Computed values

Zn4Se3Te [No. 38], neutral v_Se (site 2 of 2), periodic cell with 32 atoms
functional: r2SCAN
mean outward NN displacement Δr around the defect: -0.065 Å
maximum host-atom displacement: 0.714 Å

WMo2Te6 [No. 187], neutral Mo_W, periodic cell with 36 atoms
functional: r2SCAN+rVV10
mean outward NN displacement Δr around the defect: -0.001 Å
maximum host-atom displacement: 0.007 Å

Ba2MgUO6 [Fm-3m], neutral Ba vacancy, 40-atom cell
functional: PBEsol
mean outward NN displacement Δr around the defect: 0.121 Å
maximum host-atom displacement: 0.121 Å

Zr2Pt3S5Se5 [No. 156], neutral v_Se (site 5 of 5), periodic cell with 45 atoms
functional: r2SCAN+D3(BJ)
mean outward NN displacement Δr around the defect: 0.298 Å
maximum host-atom displacement: 0.327 Å

NaAu3TiTe4 [P-43m], neutral Ti vacancy, 36-atom cell
functional: r2SCAN
mean outward NN displacement Δr around the defect: -0.059 Å
maximum host-atom displacement: 0.081 Å

WTi5C4Si2 [No. 156], neutral v_Ti (site 5 of 5), periodic cell with 48 atoms
functional: r2SCAN
mean outward NN displacement Δr around the defect: 0.050 Å
maximum host-atom displacement: 0.111 Å

Mg4As3 [No. 220], neutral v_Mg, periodic cell with 56 atoms
functional: r2SCAN
mean outward NN displacement Δr around the defect: -0.050 Å
maximum host-atom displacement: 0.290 Å

MgCd3S2Se2 [Amm2], neutral S vacancy (next to 4 Cd), 32-atom cell
functional: HSE06
mean outward NN displacement Δr around the defect: -0.244 Å
maximum host-atom displacement: 0.680 Å

TaSn3S2Se6 [No. 156], neutral Se_Sn (site 3 of 3), periodic cell with 48 atoms
functional: r2SCAN+D3(BJ)
mean outward NN displacement Δr around the defect: -0.011 Å
maximum host-atom displacement: 0.050 Å

Hf3ZrO8 [No. 121], neutral v_Hf (site 1 of 2), periodic cell with 24 atoms
functional: r2SCAN
remark: doubtful: the result may have an error that comes from the set-up or the analysis
mean outward NN displacement Δr around the defect: 0.043 Å

Al5NAs4 [No. 8], neutral v_Al (site 1 of 5), periodic cell with 30 atoms
functional: r2SCAN
mean outward NN displacement Δr around the defect: -0.179 Å
maximum host-atom displacement: 0.262 Å

NaLuPd6O8 [Pm-3], neutral O vacancy, 32-atom cell
functional: r2SCAN
mean outward NN displacement Δr around the defect: -0.216 Å
maximum host-atom displacement: 0.219 Å

TaV2Ru [No. 216], neutral Va_Ta, periodic cell with 32 atoms
functional: r2SCAN
mean outward NN displacement Δr around the defect: -0.088 Å
maximum host-atom displacement: 0.196 Å

Mg8In [No. 139], neutral v_Mg (next to 1 In and 11 Mg), periodic cell with 27 atoms
functional: r2SCAN
mean outward NN displacement Δr around the defect: -0.019 Å
maximum host-atom displacement: 0.059 Å

NbPd4 [No. 87], neutral v_Nb, periodic cell with 40 atoms
functional: r2SCAN
mean outward NN displacement Δr around the defect: 0.005 Å
maximum host-atom displacement: 0.025 Å

LiMnSb [No. 129], neutral Sb_Mn, periodic cell with 24 atoms
functional: r2SCAN
mean outward NN displacement Δr around the defect: 0.242 Å
maximum host-atom displacement: 0.244 Å

TiSi3O8 [No. 5], neutral v_Si (site 1 of 2), periodic cell with 24 atoms
functional: PBEsol
mean outward NN displacement Δr around the defect: 0.155 Å
maximum host-atom displacement: 0.886 Å

ZrSn3S5Se3 [P3m1], neutral S vacancy (site 4 of 5), 36-atom cell
functional: HSE06+D3
mean outward NN displacement Δr around the defect: 0.073 Å
maximum host-atom displacement: 0.620 Å

Y2Sc3In3N8 [No. 35], neutral v_N (next to 1 In, 3 Sc and 2 Y), periodic cell with 32 atoms
functional: r2SCAN
mean outward NN displacement Δr around the defect: 0.051 Å
maximum host-atom displacement: 0.278 Å

In4Ga4As3Sb5 [No. 1], neutral Sb_Ga (site 4 of 4), periodic cell with 32 atoms
functional: r2SCAN
mean outward NN displacement Δr around the defect: 0.264 Å
maximum host-atom displacement: 0.310 Å

Sr2Au3AgGa4 [No. 115], neutral v_Sr, periodic cell with 30 atoms
functional: r2SCAN
mean outward NN displacement Δr around the defect: -0.038 Å
maximum host-atom displacement: 0.289 Å

RbInBiH [No. 160], neutral v_Bi, periodic cell with 32 atoms
functional: r2SCAN
mean outward NN displacement Δr around the defect: -0.212 Å
maximum host-atom displacement: 0.213 Å

ScAg2Sb [P4/mmm], neutral Ag-on-Sc antisite, 32-atom cell
functional: r2SCAN
mean outward NN displacement Δr around the defect: -0.024 Å
maximum host-atom displacement: 0.063 Å

In7GaAs6Sb2 [Pm], neutral In vacancy (site 2 of 7), 32-atom cell
functional: r2SCAN
mean outward NN displacement Δr around the defect: -0.391 Å
maximum host-atom displacement: 0.475 Å

CoPt9Sn2 [P4/mmm], neutral Co-on-Sn antisite, 24-atom cell
functional: r2SCAN
remark: not the ground state
mean outward NN displacement Δr around the defect: -0.038 Å
maximum host-atom displacement: 0.066 Å

La3Ir7Cu2 [No. 12], neutral v_Ir (7-fold site), periodic cell with 36 atoms
functional: r2SCAN
mean outward NN displacement Δr around the defect: 0.012 Å
maximum host-atom displacement: 0.117 Å

YHBrI [No. 160], neutral v_I, periodic cell with 28 atoms
functional: r2SCAN+D3(BJ)
mean outward NN displacement Δr around the defect: -0.027 Å
maximum host-atom displacement: 0.099 Å

Pt2PdZn4 [No. 139], neutral v_Pd, periodic cell with 28 atoms
functional: r2SCAN
mean outward NN displacement Δr around the defect: -0.053 Å
maximum host-atom displacement: 0.057 Å

MgSc2Au [P4/mmm], neutral Sc vacancy, 32-atom cell
functional: r2SCAN
mean outward NN displacement Δr around the defect: -0.064 Å
maximum host-atom displacement: 0.624 Å

SrCaZn2Si2 [P-3m1], neutral Sr vacancy, 24-atom cell
functional: r2SCAN
mean outward NN displacement Δr around the defect: -0.016 Å
maximum host-atom displacement: 0.068 Å

MgCu4Zn3 [No. 123], neutral v_Cu, periodic cell with 32 atoms
functional: r2SCAN
mean outward NN displacement Δr around the defect: -0.023 Å
maximum host-atom displacement: 0.172 Å

V2Fe3Ge [P63/mmc], neutral V vacancy, 36-atom cell
functional: r2SCAN
remark: doubtful
mean outward NN displacement Δr around the defect: -0.010 Å
maximum host-atom displacement: 0.123 Å